* cesium calcium cadmium selenide (Cs$_{2}$CaCd$_{2}$Se$_{4}$) (space group C2/m): DD-r2SCANH calculated band gap 3.2 eV